DFT results

MnRuSi4 (space group P4/mmm)
functional: MACE-MPA-0 (machine-learned potential)
elastic constant C44: 102.0 GPa
Poisson's ratio (Hill average): 0.255
longitudinal speed of sound in a polycrystal: 7.742 km/s
transverse speed of sound in a polycrystal: 4.442 km/s
elastic Debye temperature: 614.1 K

LaFeSi (space group P4/nmm), (100) plane strained biaxially by -3%
functional: r2SCAN
volume: 19.2 Å³/atom

ordered Hf0.25Ti0.25Zr0.5Te2 (space group C2)
functional: rev-vdW-DF2
density of states within about 0.4 eV of the Fermi level: 0.401 states/eV per atom

GeWS2Se2 (space group P-3m1)
functional: rev-vdW-DF2
volume: 20.0 Å³/atom